DFT results

α-quartz SiO2(10-10) with 7.6 vicinal silanols per nm², etch step (*O)3Si(OH) + HF(g) + NH3(g) → (*O)3SiF + H2O(g) + NH3(g) (HF replacing OH, with NH3 as the proton's relay), 1.31 nm² cell; HSE06-D3(BJ)//r²SCAN+rVV10 with a ωB97M-V cluster correction (remark: r2SCAN+rVV10 missed its lab check on barriers; a higher saddle may lie on the way; a proton is already shared or passed in the adsorbed state; the saddle covers only a later part of the step); E<sub>a</sub> (from the adsorbed state) 1.22 eV; max(E<sub>later</sub> − E<sub>earlier</sub>) over all pairs of states on the reaction pathway, desorption included 1.67 eV